compound	space group	system	method	remark	²⁹Si isotropic hyperfine coupling constant [MHz]	²⁹Si anisotropic hyperfine parameter b (with A∥ = a + 2b) [MHz]
β-Si₃N₄	-	silicon–magnesium defect pair (Si_N–Mg_Si), charge -2, spin 1/2, on the N site with 3 Si at a mean 1.74 Å, about Cs symmetry, nucleus: Si with 2 Si at 2.21 Å and 1 Mg at 2.46 Å, part of the defect and with the most spin	DD-PBE0 on HSE06 geometries	the isotropic part lacks core polarization	-50.0	-72.1
4H-SiC	P6₃mc, hexagonal	technetium substituting for silicon, 4H polytype, charge 0, spin 1/2, on the quasi-cubic site of Si, about C1 symmetry, nucleus: Si with 4 C at 1.88 to 1.89 Å, 3.09 Å from the atom with the most spin, mean of 2 alike	PBEsol on HSE06 geometries	the isotropic part lacks core polarization	-43.9	-3.35
Si	-	cobalt–indium defect pair (Coᵢ–In_Si), charge 0, spin 1, about C3v symmetry, nucleus: Si with 3 Si at 2.33 to 2.34 Å, 1 In at 2.59 Å and 1 Co at 2.80 Å, 2.8 Å from the atom with the most spin, mean of 3 alike	PBEsol on HSE06 geometries	the isotropic part lacks core polarization	-20.3	-3.76
alpha-quartz SiO₂	-	osmium substituting for silicon, charge -1, spin 3/2, about C2 symmetry, nucleus: Si with 4 O at 1.60 to 1.62 Å, 3.03 Å from the atom with the most spin, mean of 2 alike	r²SCAN on HSE06 geometries	the isotropic part lacks core polarization	-4.13	-0.74
zinc-blende SiGe	F-43m	Sn on Ge's site next to a vacancy of Si, an ordered alloy, charge 0, spin 1, about C3v symmetry, nucleus: Si with 3 Ge at 2.39 to 2.44 Å and 1 Sn at 2.70 Å, 4.31 Å from the atom with the most spin, mean of 3 alike	r²SCAN on HSE06 geometries	the ground state is unsure; probably depends on the cell's size; the isotropic part lacks core polarization	-27.2	-4.06